Task: estimate the an independent-particle absorption spectrum (r2SCAN, shifted to HSE06's gap) result for CdMgO$_{2}$ in Fd$\bar{3}$m (gap: HSE06, wavelength: 589, thickness: 500).
Answer: theoretical absorption onset relative to the band gap 0.59 eV, variation of the optical absorption onset with polarisation 0.00 eV, linear absorption coefficient at a wavelength of 589 nm 0.00 per μm, theoretical maximum solar cell efficiency for a film 500 nm thick 1.3 %, RI at 589 nm 2.03 and birefringence Δn at 589 nm 0.000

Task: estimate the r2SCAN's bands with HSE06's correction to the gap (with spin-orbit coupling) result for SnS2 in R-3m (temperature: 600, doping: 20).
Answer: theoretical CBM − VBM energy difference with spin-orbit interaction (negative for overlap) 1.96 eV

Q: What does DFT (r2SCAN) give for GaLiK$_{2}$F$_{6}$ in P4/mmm?
A: The optical dielectric constant is 2.10, the lowest Γ-point optical vibrational wavenumber is 84 1/cm, the maximum zone-center phonon frequency with LO-TO splitting is 587 1/cm and the average frequency ω$_{avg}$ of the polar lattice vibrations is 118 1/cm.

Task: estimate the DFT (r2SCAN) result for HfGeO$_{4}$ in I4$_{1}$/a.
Answer: enthalpy of formation -2.83 eV per atom

Task: estimate the DFT (r2SCAN) result for MnWP$_{2}$ in P$\bar{3}$m1.
Answer: net spin moment 0.00 μB/atom

Task: estimate the the learned potential PET-MAD, at its own relaxed structure and not DFT's result for Al$_{5}$Sc$_{4}$La$_{3}$ in P4/mmm.
Answer: volume after relaxation with a machine learning potential 23.20 Å3/atom, E$_{f}$ (MLIP energies, MLIP-relaxed geometries) -0.372 eV per atom and ML-potential decomposition energy (negative if stable, all structures relaxed with the same potential) 48 meV atom⁻¹

Q: What does r2SCAN+rVV10 give for BeLiF$_{3}$ in Fmmm?
A: The enthalpy of formation is -3.32 eV per atom.
Experiment gives BeLiF3 (phase not stated) a formation enthalpy of -3.424 eV/atom (298 K).

Task: estimate the DFT (r2SCAN) result for NiRhH2 in R-3m.
Answer: net spin moment 0.04 μB/atom

Task: estimate the rev-vdW-DF2 result for PtBaBr$_{4}$ in I4/mcm.
Answer: crystal density 5.57 g/cc and formation energy with respect to competing phases 120 meV atom⁻¹

Q: What does r2SCAN with independent particles and HSE06's gap, at 589 nm give for VAg$_{3}$O$_{4}$ in R3c (gap: HSE06, wavelength: 589, thickness: 500)?
A: The index of refraction at λ = 589 nm (if hν is below the direct bandgap) is 2.47 and the refractive-index anisotropy Δn at 589 nm (when below the direct energy gap) is 0.027.

Q: What does r2SCAN+rVV10 give for BaSb$_{2}$S$_{4}$ in Imm2?
A: The net spin moment is 0.00 μB/atom.

Q: What does DFT (r2SCAN) give for AlLuC in Cmcm?
A: The mean atomic volume is 15.3 Å3/atom.

Task: estimate the G0W0@r2SCAN result for AlBr$_{2}$O$_{6}$Cl in P1.
Answer: smallest direct quasiparticle gap from G0W0 on top of r2SCAN 5.66 eV and smallest vertical gap minus band gap by single-shot GW on r2SCAN orbitals 0.03 eV

Q: What does DFT (r2SCAN) give for RhCo$_{3}$Ge$_{4}$ in R3?
A: The crystal density is 9.32 g/cc, the formation energy with respect to competing phases is 105 meV atom⁻¹, the atomisation energy per atom is 4.51 eV per atom and the density of states at the Fermi energy is 0.22 per eV per atom.

Q: What does DFT (r2SCAN) give for AgY$_{2}$LiO$_{4}$ in C2 (remark: without LO-TO splitting)?
A: The maximum zone-center phonon frequency (no LO-TO splitting) is 456 1/cm.

Q: What does DFT (r2SCAN) give for CsSbO$_{2}$ in P$\bar{4}$?
A: The theoretical energy band gap is 3.16 eV.